First-principles data

1. Sn$_2$Sb$_2$Se$_5$ [P$\bar{3}$m1]: HSE06 theoretical band gap 0.38 eV
2. Ba$_2$Pd$_4$ZnSb$_3$ [P$\bar{4}$m2]: r²SCAN theoretical band gap 0.00 eV
3. KRhF$_6$ [R$\bar{3}$]: r²SCAN theoretical band gap 0.38 eV
4. ZrAu$_6$Zn [C2/m]: HSE06 theoretical band gap 0.00 eV